Calculated properties

Within r2SCAN+rVV10, the reaction Ta-O-H* + SiH(NMe2)3 → Ta-O-SiH(NMe2)2* + HNMe2 (next cycle's ligand exchange; following O-H* + TaCl5 → O-TaCl4* + HCl and then O-TaCl4* + H2O → O-TaCl3(OH)* + HCl and then O-TaCl3(OH)* + H2O → O-TaCl2(OH)2* + HCl and then O-TaCl2(OH)2* + H2O → O-TaCl(OH)3* + HCl and then O-TaCl(OH)3* + H2O → O-Ta(OH)4* + HCl; the grafted Ta is bonded to one O and one OH of the surface) on α-cristobalite SiO2(101) slab with 4.9 single Si–OH groups per square nanometer of surface (1.63 nm² cell) (remark: the saddle covers only a later part of the step) is found to have a ΔE_ZPE for the forward barrier from the adsorbed state of 0.09 eV and a zero-point energy of the transition state relative to that of the isolated reactants of 0.11 eV.